DFT results

Crystal; Space group; expt.; Theory; Remark; Calculated band-gap energy [eV]
TaHS2; P63/mmc, hexagonal; -; DFT-HSE06; -; 2.65
cubic TiS2; Fd-3m; TiS2 (P-3m1): band gap 0.2 eV (approximate, degenerate semiconductor); DFT-HSE06; -; 0.25
BaPbSi2O6; Fm-3m; -; DFT-HSE06; -; 2.77
Li5Nb5W3O24; R3; -; DD-r2SCANH with spin-orbit coupling; -; 5.00
VMoO5(OH); P1, triclinic; -; DFT-HSE06; -; 3.52
DyB3O6; C2, monoclinic; -; DFT-HSE06; 4f levels left out; 6.73
RbFeSeS; Immm, orthorhombic; -; DFT-HSE06; -; 2.08
NaAlTe2; I4/mcm, tetragonal; -; DFT-HSE06; -; 2.06
Ca3Zr2TiO9; Pnma, orthorhombic; -; DFT-HSE06; -; 3.92
SiTe; Cmc21, orthorhombic; SiTe (amorphous): optical gap 1.24 eV (mobility edge to mobility edge transition, pump-probe reflectivity); r2SCAN+rVV10; -; 0.66
SbC2H2I3; R-3m, rhombohedral; -; DFT-HSE06; -; 0.00
PbTeO4; C2/c, monoclinic; -; DFT-HSE06; -; 3.21